DFT results

Compound	Space group	Functional	ΔEf [eV atom⁻¹]	measured
BaPbTi2O6 (barium lead titanium oxide)	P4mm	r2SCAN meta-GGA	-2.97	-
SrNi3O6 (strontium nickel oxide)	Cmcm	r2SCAN meta-GGA	-1.51	-
CsAlI4 (cesium aluminum iodide)	I4_1/a	HSEsol	-1.12	-
Zr2CoAuSn2	I-42d	r2SCAN meta-GGA	-0.62	-
SrCu2As2 (strontium copper arsenide)	I4/mmm	GGA-PBE	-0.51	-
CsSn2 intermetallic	P6_3/mmc	r2SCAN meta-GGA	-0.26	-
LiCN	P63mc	HSE06 hybrid DFT	-0.25	LiCN (Pnma): formation enthalpy -121 kJ/mol
Sc3Be4Ge4 (scandium beryllium germanide)	P-3m1	r2SCAN meta-GGA	-0.49	-